We ran r2SCAN+SOC on tetragonal CrTaC2(110) surface in P4/mmm, no. 123 (10.8 Å thick film) (remark: doubtful) and found that its electron work function is 4.1 eV.
When orthorhombic PdNi2P in Cmcm, no. 63 is calculated with PBEsol+DMFT, the calculated band gap is 0.0 eV.
When triclinic Pt4Cu5Ge(100) surface in P-1, no. 2 (8.5 Å thick film) is calculated with N12 (remark: doubtful: it includes the strain energy of another functional's geometry), the surface energy per unit area is 1.8 J/m2.
When monoclinic CuAgHfP2 in Cm, no. 8 is calculated with DFT-r2SCAN, the density of states within about 0.4 eV of the Fermi energy is 0.113 states/eV per atom and the ΔE_mix vs. P-3m1 Cu2HfP2 and P-3m1 Ag2HfP2 is 32.58 meV per atom.
We ran DFT-PBEsol on TaVSi2As2 in P4mm and found that its density of states within about 0.4 eV of the Fermi energy is 0.289 states/eV per atom.
We ran mBJ on Bi substituting for Mg in bridgmanite (MgSiO3) in Pnma (1 in 8) and found that its total spin magnetic moment of the cell is 1 μ_B and its max. atomic spin moment ms is 0.535 μ_B.
We ran r2SCAN+SOC on tetragonal Hf2TiRh3(110) surface in P4/mmm, no. 123 (8.7 Å thick film) (remark: doubtful: it includes the strain energy of another functional's geometry) and found that its surface energy per unit area is 1.7 J/m2.
When the (11-20) surface of LiMgH3 in R-3 (5.0 Å film) is calculated with rMGGAC, the E_vac − E_VBM is 5.2 eV.
When orthorhombic VW2Si6(001) surface in C222, no. 21 (12.9 Å thick film) is calculated with DFT-r2SCAN, the density of states within about 0.2 eV of the Fermi energy is 0.418 states/eV per atom.
We ran mTASK on a tungsten dopant on a rhenium site (WRe) in monoclinic LiBa2ReN4 in P2_1/m, no. 11 (substituted fraction x = 1/4) and found that its total spin magnetic moment of the cell is 1 μ_B and its max. atomic spin moment ms is 0.539 μ_B.
When a silicon dopant on a phosphorus site (SiP) in trigonal LaH6P3O12 in P3, no. 143 (substituted fraction x = 1/9) is calculated with DSH, the calculated occupied-unoccupied gap is 4.742 eV, the total spin magnetic moment of the cell is 1 μ_B and the max. atomic spin moment ms is 0.578 μ_B.
We ran BLYP on triclinic SnGe5SeTe5 in P1, no. 1 and found that its calculated largest gap near EF is 0.539 eV and its calculated occupied-unoccupied gap is 0.539 eV.